Relaxed structures from a DFT study of interstitial H in amorphous Sn-Zn oxide (Sn:Zn = 2:1)

They can include metastable forms and reference structures, such as a clean host or a free molecule. Learned potentials proposed many of the starting structures, and made any amorphous part.

A periodic cell (HO95Sn38Zn19, charge +1), relaxed in r2SCAN:
153
Lattice="12.4077 0 0 0 12.4077 0 0 0 12.4077" pbc="T T T"
Sn 11.716 3.069 0.063
O 9.843 6.198 0.139
O 1.544 10.135 0.064
O 3 1.169 0.328
O 12.247 5.016 0.383
O 8.351 1.475 0.609
O 9.122 8.935 0.554
Sn 2.052 8.262 0.693
O 6.177 11.048 0.655
O 5.235 6.048 0.846
Sn 10.815 12.156 0.849
O 2.37 6.253 0.868
Zn 5.205 7.955 1.05
Zn 10.994 8.707 1.123
O 0.618 12.3 1.071
O 3.753 9.111 1.345
Sn 6.81 0.423 1.397
O 5.366 1.845 1.354
O 10.302 3.558 1.473
Sn 7.538 9.739 1.516
O 0.769 2.826 1.587
O 7.719 6.784 1.738
Sn 10.69 5.55 1.834
O 8.713 11.437 1.829
Zn 1.417 4.787 1.889
Sn 1.925 1.293 2.111
O 7.418 3.83 2.062
O 2.828 11.609 2.214
O 11.26 10.597 2.341
O 10.459 0.986 2.429
Sn 8.853 2.478 2.376
Sn 6.365 5.39 2.459
O 10.528 7.489 2.628
O 1.407 8.856 2.554
Sn 4.444 10.431 2.645
Sn 0.907 10.871 2.613
O 5.957 9.007 2.653
O 12.234 5.254 2.98
Zn 4.976 2.53 3.132
O 5.883 11.72 3.061
O 7.387 1.296 3.153
O 8.464 9.27 3.307
O 3.033 2.071 3.51
O 9.456 5.275 3.544
Sn 8.646 7.224 3.537
O 0.733 0.428 3.622
O 4.999 4.441 3.578
Sn 9.684 10.82 3.655
O 2.137 4.835 3.841
Zn 11.613 1.794 3.886
O 6.74 6.621 4.067
O 9.479 2.552 4.392
O 3.936 9.689 4.419
O 3.69 7.096 4.467
Zn 5.454 8.097 4.541
Sn 2.192 8.552 4.523
O 0.875 10.311 4.534
Sn 6.608 0.151 4.762
O 5.161 1.455 4.775
Sn 0.474 5.357 4.823
O 8.559 11.944 4.839
O 0.601 7.406 4.908
Sn 3.711 5.117 5.002
Zn 11.182 8.061 5.118
O 11.868 3.439 5.228
O 10.58 9.974 5.247
Sn 9.875 4.35 5.347
O 11.211 0.457 5.352
O 9.211 7.586 5.392
Sn 3.301 1.482 5.516
O 2.704 11.989 5.557
Sn 0.664 12.036 5.658
O 11.176 5.896 5.907
Sn 9.396 1.064 5.981
O 3.679 3.372 5.984
O 8.17 4.996 6.146
O 7.372 1.405 6.339
O 5.811 11.336 6.256
O 1.348 1.552 6.381
O 6.201 8.279 6.427
Zn 3.842 10.626 6.397
O 2.436 9.063 6.458
O 1.363 4.894 6.579
Zn 7.401 3.399 6.871
Sn 7.982 7.285 6.942
O 9.603 2.799 7.019
O 4.029 5.736 6.957
Sn 0.487 3.148 7.192
Sn 10.306 10.158 7.288
O 0.03 10.9 7.255
O 11.481 8.444 7.396
O 9.465 12.056 7.422
O 4.09 1.15 7.526
O 8.469 9.248 7.537
Zn 5.925 0.542 7.581
Zn 6.621 10.033 7.643
Zn 5.133 7.218 7.68
Sn 1.022 9.152 7.799
Zn 4.243 3.127 7.86
Sn 11.553 6.385 7.914
O 9.516 6.457 8.042
O 1.032 7.04 8.077
O 6.082 3.463 8.226
O 11.565 4.349 8.159
H 9.131 5.534 8.169
O 6.774 6.403 8.337
Sn 2.616 5.865 8.395
O 3.393 10.737 8.351
O 11.841 1.822 8.547
O 2.344 3.714 8.525
O 3.577 7.668 8.691
O 6.83 11.838 8.883
Zn 3.118 0.165 8.98
Sn 10.208 2.965 9.013
O 8.707 4.391 9.151
O 10.293 10.557 9.319
Sn 8.807 11.964 9.34
O 5.657 9.543 9.611
Sn 6.553 4.796 9.668
O 1.408 9.34 9.732
O 8.979 1.488 9.767
Sn 3.606 9.316 9.839
O 11.447 6.373 9.94
O 4.613 5.364 10.021
Zn 0.005 0.984 10.232
O 3.698 1.916 10.168
O 1.566 12.311 10.26
Sn 2.377 3.412 10.518
O 2.023 5.504 10.468
O 9.076 7.725 10.523
Sn 9.671 5.673 10.57
O 10.458 3.742 10.912
Zn 9.583 9.553 10.942
Sn 6.122 11.047 10.902
O 0.664 2.716 11.005
O 8.172 11.028 11.019
O 6.349 3.269 11.078
Zn 0.138 9.734 11.13
O 3.991 10.983 11.122
Zn 7.81 2.036 11.248
O 7.634 5.625 11.181
Zn 0.32 6.256 11.381
O 6.147 0.629 11.467
O 3.379 7.916 11.456
Sn 3.768 5.879 11.799
O 11.161 1.158 11.858
Sn 4.82 2.171 11.856
O 11.038 10.559 12.019
Sn 2.367 11.848 12.023
O 3.525 3.83 12.143
Sn 8.069 7.303 12.215
O 6.61 8.664 12.329
O 0.121 7.998 12.365

A periodic cell (HO95Sn38Zn19, charge +1), relaxed in HSE06:
153
Lattice="12.4077 0 0 0 12.4077 0 0 0 12.4077" pbc="T T T"
O 6.652 8.627 -0.001
Sn 11.726 3.076 0.052
O 9.854 6.168 0.142
O 1.558 10.155 0.083
O 2.977 1.16 0.377
O 12.244 5.014 0.4
O 8.312 1.47 0.6
O 9.141 8.942 0.561
O 6.219 11.056 0.626
Sn 2.058 8.282 0.717
Sn 10.87 12.16 0.848
O 5.218 6.061 0.881
O 2.372 6.277 0.913
Zn 5.209 7.973 1.083
Zn 10.999 8.685 1.135
O 0.609 12.289 1.101
O 5.358 1.839 1.333
Sn 6.793 0.418 1.39
O 3.755 9.128 1.375
O 10.299 3.543 1.458
Sn 7.543 9.737 1.522
O 0.775 2.815 1.562
O 7.743 6.735 1.734
Sn 10.698 5.518 1.836
Zn 1.413 4.789 1.911
O 8.684 11.416 1.872
Sn 1.905 1.285 2.132
O 7.408 3.816 2.081
Sn 8.843 2.47 2.347
O 2.8 11.612 2.278
O 10.439 0.983 2.393
O 11.257 10.605 2.356
Sn 6.363 5.376 2.452
O 10.532 7.443 2.612
O 1.413 8.87 2.575
Sn 0.902 10.869 2.642
O 5.956 9.054 2.682
Sn 4.415 10.442 2.684
O 12.216 5.2 3.008
O 5.836 11.758 3.029
O 7.385 1.292 3.124
Zn 4.919 2.546 3.114
O 8.476 9.223 3.293
O 2.987 2.079 3.531
O 9.456 5.25 3.532
Sn 8.654 7.189 3.515
O 0.708 0.421 3.634
O 4.981 4.46 3.567
Sn 9.662 10.784 3.649
Zn 11.566 1.747 3.872
O 2.142 4.874 3.862
O 6.749 6.604 4.037
O 9.438 2.535 4.378
O 3.91 9.698 4.44
O 3.694 7.112 4.459
Zn 5.469 8.086 4.514
Sn 2.192 8.547 4.538
O 0.883 10.318 4.553
Sn 6.606 0.201 4.704
O 5.132 1.458 4.748
Sn 0.475 5.349 4.835
O 8.548 11.941 4.81
O 0.609 7.391 4.913
Sn 3.717 5.142 5.009
Zn 11.18 8.04 5.136
O 11.79 3.398 5.198
O 10.575 9.964 5.239
Sn 9.854 4.338 5.317
O 11.211 0.464 5.391
O 9.223 7.536 5.362
Sn 3.294 1.511 5.534
O 2.694 12.023 5.586
Sn 0.664 12.033 5.667
O 11.179 5.858 5.91
Sn 9.375 1.048 5.969
O 3.719 3.395 5.967
O 8.183 5.001 6.148
O 5.823 11.356 6.152
O 7.36 1.399 6.309
O 1.325 1.55 6.388
O 6.266 8.273 6.383
Zn 3.804 10.639 6.418
O 2.42 9.066 6.468
O 1.288 4.765 6.566
Zn 7.417 3.395 6.892
O 3.997 5.812 6.941
Sn 8.017 7.231 6.92
O 9.575 2.775 7.013
Sn 0.312 3.093 7.084
O 0.04 10.861 7.247
Zn 6.837 10.098 7.259
Sn 10.364 10.155 7.282
O 11.516 8.409 7.404
O 9.447 12.023 7.387
Zn 5.91 0.503 7.549
O 4.1 1.176 7.527
O 8.548 9.21 7.456
Zn 5.159 7.275 7.669
Zn 4.266 3.162 7.846
Sn 1.03 9.095 7.813
Sn 11.589 6.337 7.916
O 9.549 6.452 8.036
O 11.508 4.317 8.147
O 1.077 6.975 8.072
O 6.095 3.523 8.236
H 9.165 5.538 8.187
O 6.788 6.415 8.317
O 3.467 10.754 8.38
O 11.784 1.815 8.523
Sn 2.726 5.914 8.514
O 2.525 3.853 8.593
O 3.606 7.731 8.707
O 6.83 11.745 8.796
Zn 3.142 0.165 9.019
Sn 10.164 2.957 9.019
O 8.709 4.405 9.161
O 10.268 10.553 9.293
Sn 8.778 11.94 9.297
O 8.953 1.461 9.739
Sn 6.548 4.837 9.682
O 1.421 9.344 9.723
O 11.461 6.33 9.934
Sn 3.613 9.352 9.894
O 5.618 9.473 9.857
O 4.633 5.465 10.06
Zn 0.001 1.02 10.212
O 3.648 1.888 10.222
O 1.527 12.313 10.269
Sn 2.388 3.443 10.528
O 2.04 5.542 10.544
Sn 9.682 5.666 10.575
O 9.115 7.714 10.553
O 10.45 3.729 10.907
Sn 6.113 11.06 10.906
O 0.661 2.765 10.967
Zn 9.563 9.577 10.952
O 8.16 11.054 10.986
O 6.328 3.278 11.059
O 3.947 11.061 11.129
Zn 7.778 2.014 11.225
O 7.646 5.643 11.174
Zn 0.161 9.748 11.15
O 6.123 0.636 11.414
Zn 0.318 6.273 11.404
O 3.348 7.929 11.492
Sn 4.816 2.174 11.847
Sn 3.758 5.902 11.845
O 11.191 1.175 11.873
O 11.041 10.597 12.005
Sn 2.337 11.88 12.018
O 3.55 3.844 12.127
Sn 8.107 7.296 12.234
O 0.137 8.018 12.382

A periodic cell (HO95Sn38Zn19, charge +1), relaxed in r2SCAN:
153
Lattice="12.4077 0 0 0 12.4077 0 0 0 12.4077" pbc="T T T"
Sn 11.683 3.108 0.003
O 9.857 6.183 0.028
O 1.513 10.134 0.11
O 2.96 1.175 0.33
O 12.26 5.024 0.39
O 8.342 1.446 0.626
O 9.152 8.958 0.59
Sn 2.039 8.252 0.721
O 6.161 11.037 0.675
Sn 10.839 12.194 0.847
O 5.233 6.047 0.862
O 2.365 6.247 0.925
Zn 5.196 7.958 1.038
Zn 11.013 8.722 1.145
O 0.608 12.317 1.078
Sn 6.835 0.385 1.448
O 5.342 1.751 1.382
O 10.264 3.569 1.421
O 3.748 9.117 1.355
Sn 7.538 9.721 1.545
O 0.732 2.823 1.571
O 7.764 6.733 1.743
Sn 10.673 5.557 1.772
Zn 1.383 4.771 1.899
O 8.669 11.434 1.872
Sn 1.905 1.317 2.122
O 7.362 3.791 2.066
O 2.82 11.623 2.228
O 11.258 10.612 2.344
O 10.448 0.997 2.436
Sn 8.847 2.497 2.374
Sn 6.364 5.387 2.466
O 10.532 7.465 2.598
O 1.401 8.857 2.574
Sn 4.444 10.444 2.647
Sn 0.909 10.874 2.624
O 5.95 9 2.672
O 12.18 5.21 2.984
Zn 4.977 2.543 3.124
O 5.899 11.71 3.088
O 7.4 1.31 3.176
O 8.472 9.249 3.332
O 3.02 2.094 3.517
O 9.441 5.25 3.533
Sn 8.673 7.203 3.538
O 0.723 0.434 3.628
O 4.986 4.448 3.58
Sn 9.678 10.818 3.662
O 2.127 4.853 3.833
Zn 11.603 1.808 3.893
O 6.764 6.608 4.067
O 9.467 2.563 4.401
O 3.944 9.698 4.422
O 3.717 7.1 4.464
Zn 5.49 8.089 4.5
Sn 2.213 8.548 4.52
O 0.897 10.318 4.55
Sn 6.619 0.2 4.762
O 5.153 1.472 4.771
Sn 0.46 5.356 4.814
O 0.617 7.401 4.892
O 8.556 11.939 4.856
Sn 3.696 5.118 5.008
Zn 11.232 8.104 5.135
O 11.853 3.433 5.237
O 10.616 10.012 5.244
Sn 9.867 4.367 5.347
O 11.221 0.483 5.374
O 9.288 7.582 5.372
Sn 3.301 1.501 5.52
O 2.715 12.004 5.558
Sn 0.675 12.052 5.663
O 11.177 5.888 5.918
Sn 9.397 1.065 5.989
O 3.697 3.382 6.011
O 8.174 5.054 6.184
O 5.813 11.332 6.196
O 7.377 1.392 6.383
O 1.355 1.565 6.395
O 6.328 8.249 6.404
Zn 3.831 10.636 6.406
O 2.485 9.03 6.459
O 1.382 4.871 6.551
O 4.051 5.808 6.942
O 9.58 2.822 7.019
Sn 8.15 7.185 6.963
Zn 7.559 3.407 7.096
Sn 0.456 3.158 7.183
Zn 6.867 10.09 7.282
Sn 10.392 10.181 7.299
O 0.087 10.914 7.275
O 11.555 8.472 7.351
O 9.483 12.046 7.416
O 4.1 1.11 7.539
Zn 5.014 7.469 7.536
O 8.572 9.218 7.486
Zn 5.927 0.494 7.597
H 6.311 5.562 7.564
Sn 1.085 9.145 7.817
Zn 4.213 3.07 7.896
Sn 11.533 6.409 7.918
O 1.051 7.023 8.056
O 6.028 3.523 8.232
O 11.561 4.361 8.168
O 6.633 6.242 8.187
O 9.55 6.504 8.214
Sn 2.636 5.861 8.407
O 3.372 10.696 8.365
O 11.796 1.824 8.522
O 2.364 3.737 8.538
O 3.579 7.673 8.73
O 6.843 11.704 8.81
Zn 3.113 0.127 9.011
Sn 10.178 2.986 9.032
O 8.527 4.227 9.201
O 10.313 10.568 9.326
Sn 8.794 11.932 9.326
O 8.96 1.454 9.755
Sn 6.509 4.642 9.837
O 1.404 9.32 9.765
O 5.598 9.44 9.826
O 11.462 6.452 9.94
Sn 3.584 9.314 9.918
O 4.606 5.325 10.084
Zn 12.385 0.995 10.197
O 3.69 1.918 10.17
Sn 9.579 5.802 10.299
O 1.525 12.309 10.259
Sn 2.375 3.423 10.533
O 2.021 5.507 10.494
O 9.018 7.831 10.517
O 10.466 3.839 10.848
Sn 6.109 11.011 10.929
O 0.654 2.719 10.977
Zn 9.584 9.605 10.984
O 8.165 11.059 11.039
O 7.601 5.734 11.087
O 3.93 11.036 11.134
Zn 7.796 1.936 11.249
O 6.336 3.207 11.234
Zn 0.124 9.719 11.152
O 6.117 0.598 11.4
Zn 0.269 6.26 11.379
O 3.346 7.894 11.498
O 11.138 1.19 11.84
Sn 3.739 5.857 11.85
Sn 4.767 2.092 11.9
O 11.042 10.607 12.018
Sn 2.306 11.855 12.032
O 3.508 3.802 12.18
Sn 8.136 7.304 12.242
O 0.112 8 12.391
O 6.651 8.639 12.394

A periodic cell (HO95Sn38Zn19, charge +1), relaxed in HSE06:
153
Lattice="12.4077 0 0 0 12.4077 0 0 0 12.4077" pbc="T T T"
O 9.876 6.167 0.04
O 6.682 8.611 0.025
O 1.543 10.148 0.096
O 2.97 1.146 0.371
O 12.262 5.023 0.406
O 8.308 1.43 0.633
O 9.163 8.973 0.596
Sn 2.052 8.275 0.727
O 6.189 11.04 0.653
Sn 10.921 12.203 0.838
O 5.216 6.058 0.894
O 2.368 6.273 0.93
Zn 5.203 7.973 1.055
O 0.622 12.298 1.097
Zn 11.015 8.695 1.152
O 5.352 1.754 1.37
O 10.274 3.549 1.42
O 3.752 9.127 1.378
Sn 6.822 0.368 1.466
O 0.752 2.809 1.548
Sn 7.532 9.713 1.551
O 7.779 6.706 1.737
Sn 10.677 5.527 1.781
Zn 1.382 4.778 1.909
O 8.602 11.413 1.93
Sn 1.899 1.304 2.134
O 7.376 3.793 2.075
O 2.799 11.615 2.283
O 10.432 0.979 2.397
Sn 8.837 2.481 2.351
O 11.251 10.626 2.353
Sn 6.367 5.376 2.452
O 10.531 7.428 2.589
O 1.412 8.876 2.583
O 5.946 9.034 2.696
Sn 4.418 10.443 2.683
Sn 0.903 10.875 2.656
O 12.175 5.187 3.003
Zn 4.952 2.537 3.126
O 5.848 11.736 3.077
O 7.385 1.312 3.171
O 8.482 9.205 3.316
O 2.996 2.085 3.528
O 9.445 5.236 3.528
Sn 8.675 7.174 3.526
O 0.705 0.428 3.631
O 4.98 4.457 3.565
Sn 9.649 10.789 3.651
Zn 11.562 1.769 3.875
O 2.124 4.885 3.853
O 6.767 6.593 4.037
O 9.448 2.546 4.383
O 3.913 9.703 4.442
O 3.714 7.114 4.465
Zn 5.504 8.075 4.499
Sn 2.206 8.547 4.536
O 0.89 10.324 4.568
Sn 6.61 0.21 4.74
O 5.13 1.457 4.768
Sn 0.454 5.354 4.825
O 8.548 11.941 4.831
O 0.617 7.395 4.895
Sn 3.706 5.135 4.991
Zn 11.22 8.094 5.143
O 11.793 3.414 5.212
O 10.593 10.006 5.235
Sn 9.848 4.355 5.325
O 11.218 0.493 5.399
O 9.284 7.549 5.356
Sn 3.289 1.519 5.532
O 2.692 12.032 5.591
Sn 0.664 12.054 5.672
O 11.169 5.865 5.915
Sn 9.378 1.054 5.974
O 3.713 3.4 5.971
O 8.185 5.044 6.182
O 5.822 11.335 6.157
O 7.367 1.388 6.358
O 1.328 1.572 6.39
O 6.347 8.233 6.396
Zn 3.805 10.649 6.416
O 2.449 9.045 6.473
O 1.307 4.785 6.557
O 4.002 5.831 6.924
O 9.565 2.793 7.017
Sn 8.17 7.19 6.96
Sn 0.315 3.118 7.101
Zn 7.554 3.391 7.076
Zn 6.892 10.091 7.213
Sn 10.391 10.181 7.287
O 0.068 10.891 7.26
O 11.542 8.453 7.352
O 8.587 9.212 7.449
O 9.464 12.032 7.39
O 4.104 1.157 7.535
Zn 5.046 7.422 7.545
Zn 5.907 0.468 7.568
H 6.409 5.525 7.596
Sn 1.045 9.11 7.809
Zn 4.244 3.131 7.851
Sn 11.527 6.375 7.914
O 1.046 6.991 8.041
O 11.5 4.339 8.147
O 6.047 3.603 8.23
O 6.671 6.258 8.18
O 9.557 6.516 8.219
O 3.461 10.728 8.384
O 11.766 1.83 8.513
Sn 2.661 5.896 8.453
O 2.506 3.838 8.582
O 3.596 7.691 8.733
O 6.841 11.688 8.778
Zn 3.142 0.147 9.028
Sn 10.149 2.98 9.041
O 8.538 4.241 9.226
O 10.282 10.569 9.299
Sn 8.775 11.927 9.294
O 8.956 1.437 9.748
O 1.418 9.336 9.729
Sn 6.522 4.659 9.869
O 11.475 6.404 9.931
Sn 3.598 9.331 9.915
O 5.601 9.434 9.898
O 4.662 5.401 10.133
Zn 0.004 1.035 10.186
O 3.659 1.897 10.218
Sn 9.593 5.798 10.309
O 1.523 12.315 10.266
Sn 2.402 3.453 10.531
O 2.046 5.54 10.527
O 9.065 7.822 10.547
O 10.476 3.826 10.847
Sn 6.108 11.027 10.931
O 0.674 2.766 10.956
Zn 9.568 9.632 10.99
O 8.152 11.077 11.006
O 7.629 5.744 11.098
O 3.926 11.046 11.133
Zn 7.775 1.898 11.246
O 6.33 3.194 11.214
Zn 0.151 9.731 11.155
O 6.089 0.599 11.366
Zn 0.274 6.271 11.396
O 3.344 7.917 11.508
O 11.184 1.207 11.851
Sn 4.768 2.093 11.903
Sn 3.745 5.883 11.867
O 11.053 10.642 12.001
Sn 2.319 11.865 12.017
O 3.534 3.816 12.162
Sn 8.174 7.302 12.258
Sn 11.701 3.119 12.401
O 0.133 8.022 12.395

A periodic cell (HO95Sn38Zn19, charge -1), relaxed in r2SCAN:
153
Lattice="12.4077 0 0 0 12.4077 0 0 0 12.4077" pbc="T T T"
Sn 11.679 3.129 0.018
O 6.713 8.597 0.007
O 10.012 6.328 0.054
O 2.982 1.165 0.365
O 12.307 5.02 0.403
O 8.321 1.471 0.617
O 9.193 8.989 0.638
O 6.146 11.032 0.63
Sn 2.135 8.27 0.668
O 5.253 6.057 0.845
O 2.421 6.249 0.91
Sn 10.862 12.269 0.875
Zn 5.211 7.967 1.008
O 0.604 12.288 1.032
Zn 11.042 8.561 1.09
O 3.873 9.289 1.082
O 10.172 3.663 1.322
Sn 6.803 0.387 1.414
O 5.341 1.81 1.382
Sn 7.507 9.724 1.543
O 0.744 2.795 1.552
H 12.341 9.525 1.558
O 7.832 6.669 1.748
Sn 10.675 5.562 1.798
Zn 1.41 4.751 1.879
O 7.332 3.792 2.048
O 8.504 11.455 1.954
Sn 1.865 1.239 2.136
O 10.463 1.235 2.328
O 2.719 11.572 2.278
Sn 8.824 2.528 2.353
Sn 6.348 5.384 2.454
Sn 0.81 10.707 2.54
O 1.827 8.769 2.61
Sn 4.368 10.41 2.643
O 11.099 11.069 2.562
O 10.547 7.458 2.677
O 5.908 8.978 2.668
O 12.182 5.144 2.974
Zn 4.908 2.54 3.118
O 5.78 11.742 3.061
O 7.372 1.312 3.16
O 8.415 9.203 3.348
O 2.978 2.063 3.516
O 0.673 0.448 3.637
O 4.97 4.44 3.581
O 9.45 5.222 3.555
Sn 8.66 7.167 3.579
Sn 9.561 10.793 3.729
O 2.138 4.865 3.814
Zn 11.569 1.785 3.891
O 6.745 6.581 4.045
O 9.403 2.559 4.414
O 3.744 7.054 4.53
Zn 5.492 8.066 4.527
O 3.987 9.663 4.455
O 0.84 10.246 4.485
Sn 2.25 8.483 4.553
Sn 6.565 0.223 4.721
O 5.108 1.489 4.781
Sn 0.456 5.335 4.796
O 0.6 7.38 4.865
O 8.462 11.914 4.913
Sn 3.686 5.085 5.037
Zn 11.199 8.071 5.14
O 11.829 3.406 5.232
O 10.549 9.968 5.276
O 11.147 0.453 5.361
Sn 9.871 4.334 5.368
O 9.243 7.54 5.423
Sn 3.249 1.46 5.519
O 2.674 11.96 5.53
Sn 0.623 12.004 5.578
O 11.18 5.876 5.906
Sn 9.344 1.07 5.998
O 3.652 3.342 6.003
O 8.178 5.036 6.181
O 5.817 11.335 6.189
O 7.331 1.417 6.363
O 1.315 1.525 6.375
O 6.327 8.168 6.378
O 2.453 9.041 6.449
Zn 3.823 10.617 6.386
O 1.379 4.837 6.508
O 9.568 2.816 7.023
O 4.06 5.721 6.986
Sn 8.113 7.078 7.037
Zn 6.921 10 6.982
Zn 7.496 3.457 7.083
Sn 0.467 3.136 7.175
O 0.057 10.909 7.231
Sn 10.364 10.166 7.318
O 11.561 8.462 7.367
O 9.424 12.042 7.422
O 4.072 1.096 7.527
O 8.553 9.205 7.493
Zn 5.924 0.526 7.599
Zn 5.187 7.246 7.68
Sn 1.073 9.159 7.809
Zn 4.223 3.082 7.871
Sn 11.588 6.393 7.901
O 1.097 7.008 8.022
O 11.579 4.35 8.146
O 9.622 6.499 8.219
O 6.035 3.43 8.283
O 3.356 10.677 8.318
O 6.769 6.371 8.389
O 11.783 1.825 8.517
O 2.35 3.725 8.527
Sn 2.692 5.88 8.459
O 3.622 7.695 8.686
O 6.786 11.861 8.927
Zn 3.136 0.097 9.018
Sn 10.178 3.001 9.027
O 8.559 4.249 9.168
O 10.302 10.592 9.326
Sn 8.767 11.96 9.34
Sn 6.554 4.767 9.721
O 1.403 9.329 9.741
O 8.982 1.479 9.782
O 11.521 6.443 9.923
Sn 3.6 9.329 9.883
O 5.598 9.451 9.915
O 4.602 5.353 10.04
Zn 12.345 1.007 10.201
O 3.699 1.915 10.189
O 1.5 12.354 10.217
Sn 9.623 5.838 10.27
Sn 2.37 3.398 10.517
O 2.037 5.486 10.486
O 9.083 7.865 10.539
O 10.49 3.885 10.834
Sn 6.096 11.098 10.896
O 0.643 2.732 10.974
Zn 9.598 9.659 11.026
O 8.16 11.073 11.044
O 3.931 11.209 10.959
O 7.71 5.695 11.139
Zn 7.796 2.041 11.249
O 6.332 3.306 11.174
Zn 0.124 9.733 11.173
Zn 0.31 6.231 11.369
O 3.37 7.859 11.43
O 6.151 0.665 11.484
O 11.124 1.233 11.83
Sn 3.764 5.846 11.825
Sn 4.802 2.159 11.893
O 11.046 10.699 12.002
Sn 2.312 11.904 11.974
O 3.504 3.812 12.166
Sn 8.209 7.303 12.262
O 0.228 7.962 12.303
O 1.646 10.118 12.342

A periodic cell (HO95Sn38Zn19, charge -1), relaxed in HSE06:
153
Lattice="12.4077 0 0 0 12.4077 0 0 0 12.4077" pbc="T T T"
Sn 11.7 3.134 0.009
O 6.739 8.579 0.035
O 9.998 6.269 0.054
O 2.994 1.14 0.414
O 12.308 5.019 0.417
O 8.293 1.46 0.622
O 9.203 9.002 0.64
O 6.164 11.031 0.617
Sn 2.134 8.295 0.687
O 5.239 6.069 0.878
O 2.422 6.279 0.922
Sn 10.942 12.258 0.863
Zn 5.219 7.987 1.016
O 0.63 12.277 1.038
Zn 11.058 8.604 1.12
O 3.859 9.278 1.152
Sn 6.777 0.384 1.412
O 5.344 1.837 1.382
O 10.217 3.626 1.354
O 0.759 2.781 1.539
H 0.02 9.628 1.466
Sn 7.505 9.72 1.545
O 7.841 6.664 1.742
Sn 10.688 5.54 1.797
Zn 1.411 4.763 1.893
O 7.377 3.81 2.041
O 8.442 11.438 2.004
Sn 1.859 1.225 2.147
O 10.44 1.179 2.311
Sn 8.82 2.501 2.33
O 2.705 11.559 2.332
Sn 6.362 5.373 2.438
O 11.077 11.016 2.54
O 10.553 7.434 2.643
O 1.788 8.757 2.636
Sn 0.815 10.716 2.586
O 5.915 9.013 2.689
Sn 4.356 10.415 2.682
O 12.188 5.151 2.992
O 5.737 11.772 3.048
O 7.349 1.318 3.146
Zn 4.869 2.534 3.131
O 8.432 9.175 3.335
O 2.939 2.052 3.54
O 9.463 5.223 3.543
O 0.649 0.409 3.63
O 4.977 4.445 3.568
Sn 8.673 7.153 3.558
Sn 9.54 10.782 3.714
O 2.14 4.891 3.84
Zn 11.528 1.732 3.871
O 6.763 6.564 4.014
O 9.377 2.542 4.396
O 3.748 7.059 4.513
Zn 5.506 8.043 4.503
O 3.963 9.663 4.474
O 0.827 10.243 4.512
Sn 2.25 8.468 4.562
Sn 6.56 0.237 4.697
O 5.076 1.461 4.779
Sn 0.455 5.332 4.811
O 0.606 7.367 4.903
O 8.458 11.926 4.885
Sn 3.706 5.097 5.022
O 11.761 3.372 5.192
Zn 11.193 8.067 5.171
Sn 9.844 4.323 5.333
O 10.522 9.969 5.273
O 11.146 0.461 5.394
O 9.248 7.504 5.405
Sn 3.233 1.477 5.542
Sn 0.613 11.992 5.594
O 2.652 11.982 5.562
O 11.174 5.833 5.911
Sn 9.323 1.06 5.99
O 3.68 3.357 5.972
O 8.187 5.028 6.176
O 5.842 11.336 6.155
O 7.319 1.415 6.337
O 6.349 8.14 6.347
O 1.282 1.518 6.369
Zn 3.799 10.621 6.392
O 1.294 4.717 6.512
O 2.427 9.041 6.457
Zn 6.949 9.97 6.874
O 9.554 2.793 7.018
O 4.011 5.766 6.958
Sn 8.135 7.064 7.03
Sn 0.29 3.075 7.071
Zn 7.492 3.449 7.075
O 0.039 10.87 7.222
Sn 10.356 10.161 7.31
O 11.546 8.43 7.367
O 9.387 12.024 7.401
O 4.066 1.132 7.526
O 8.563 9.187 7.453
Zn 5.906 0.499 7.569
Zn 5.199 7.236 7.659
Zn 4.243 3.129 7.845
Sn 1.038 9.101 7.794
Sn 11.587 6.344 7.904
O 1.1 6.958 8.012
O 11.523 4.316 8.139
O 9.63 6.501 8.226
O 6.046 3.485 8.283
O 3.444 10.7 8.332
O 6.785 6.372 8.368
O 11.739 1.814 8.502
Sn 2.739 5.914 8.523
O 2.511 3.844 8.584
O 3.645 7.719 8.696
Zn 3.161 0.107 9.033
Sn 10.146 2.993 9.04
O 6.767 11.908 8.952
O 8.567 4.26 9.191
O 10.266 10.595 9.3
Sn 8.746 11.96 9.318
Sn 6.559 4.794 9.729
O 1.421 9.332 9.695
O 8.98 1.465 9.784
O 11.528 6.388 9.919
Sn 3.615 9.353 9.887
O 5.599 9.464 9.979
O 4.636 5.425 10.079
Zn 12.373 1.047 10.187
O 3.674 1.904 10.25
O 1.503 12.364 10.221
Sn 9.629 5.828 10.281
Sn 2.399 3.439 10.524
O 2.057 5.53 10.536
O 9.131 7.854 10.566
O 10.488 3.859 10.841
Sn 6.096 11.126 10.899
O 0.664 2.778 10.95
Zn 9.582 9.678 11.027
O 8.152 11.088 11.021
O 3.939 11.239 10.954
O 7.712 5.726 11.124
O 6.327 3.311 11.154
Zn 0.163 9.745 11.165
Zn 7.781 2.03 11.25
Zn 0.312 6.252 11.39
O 6.136 0.676 11.511
O 3.382 7.891 11.457
O 11.173 1.24 11.843
Sn 3.767 5.881 11.849
Sn 4.809 2.183 11.904
O 11.065 10.712 11.982
Sn 2.329 11.925 11.959
O 3.526 3.838 12.162
Sn 8.241 7.304 12.272
O 0.236 7.991 12.319
O 1.713 10.125 12.281
